Simulation summary

Task: estimate the ωB97M-V//ωB97X-D3(BJ) result for the gas-phase ion-pair formation e⁻ + AlMe2(vinyl) → AlMe2⁺ + C2H3⁻ + e⁻ (remark: not checked against measurements).
Answer: thermodynamic threshold energy at 0 K 9.31 eV

Task: estimate the PBE0-D3(BJ)//ωB97X-D3(BJ) result for the gas-phase ion-pair process e + Ge2H6 → GeH3⁺ + GeH3⁻ + e (remark: not checked against measurements).
Answer: thermodynamic threshold energy at 0 K 9.37 eV

Task: estimate the CCSD(T)//ωB97X-D3(BJ) result for the gas-phase ion-pair formation e⁻ + Te(tBu) → Te⁻ + tBu⁺ + e⁻ (remark: not checked against measurements).
Answer: thermodynamic threshold energy at 0 K 6.94 eV

Task: estimate the CCSD(T)//ωB97X-D3(BJ) result for dissociative electron ionization of gaseous SnH2(NH3) to SnH2⁺ (as an ion–neutral complex), NH3 and 2 electrons (remark: not checked against measurements).
Answer: thermodynamic threshold energy at 0 K 8.53 eV

Q: What does B2GP-PLYP-D3(BJ)//ωB97X-D3(BJ) give for the gas-phase dissociative electron attachment e⁻ + TiMeCl3 → TiMeCl2 + Cl⁻ (remark: not checked against measurements)?
A: The thermodynamic threshold energy at 0 K is 0.82 eV.

Q: What does r2SCAN-D4//ωB97X-D3(BJ) give for the gas-phase dissociative ionization e⁻ + Rh(acac)2 → Rh(acac)⁺ + acac + 2 e⁻ (acac: acetylacetonato) (remark: not checked against measurements)?
A: The thermodynamic threshold energy at 0 K is 10.96 eV.

Q: What does r2SCAN-D4//ωB97X-D3(BJ) give for the gas-phase electron-impact dissociative ionization NbO(OH)2 + e⁻ → OH⁺ + NbO(OH) + 2e⁻ (remark: not checked against measurements)?
A: The thermodynamic threshold energy at 0 K is 18.26 eV.

Q: What does B2GP-PLYP-D3(BJ)//ωB97X-D3(BJ) give for the gas-phase dissociative electron attachment e⁻ + SnCl3(OCH2CF3) → SnCl3⁻ + OCH2CF3 (remark: not checked against measurements)?
A: The thermodynamic threshold energy at 0 K is -0.94 eV.